crystal, space group, system, method, E_onset (α = 10 μm⁻¹) [eV], 589 nm reflectivity [%], real part of the complex refractive index at 589 nm, Im(ñ) at 589 nm, real part of the complex refractive index at 193 nm, Im(ñ) at 193 nm
ordered Zn₂Sn₀.₅Ge₀.₅O₄, "C2/m, no. 12", -, HSE06, 4.993, 9.182, 1.869, 0.000, 2.040, 0.287
ordered Ga₀.₇₅Al₀.₂₅Se₀.₇₅S₀.₂₅, "P3m1, no. 156", -, rev-vdW-DF2, 2.716, 28.46, 3.284, 0.097, 1.915, 2.337
MgPb₃S₂SeTe, "I4mm, no. 107", +0.8% uniaxial deformation along [110], r2SCAN, 1.785, 43.07, 4.546, 1.087, 1.327, 1.881
La₃Cu₃Sb₄, "I4̄3d, no. 220", -, HSEsol, 1.327, 53.82, 4.592, 2.916, 1.175, 2.345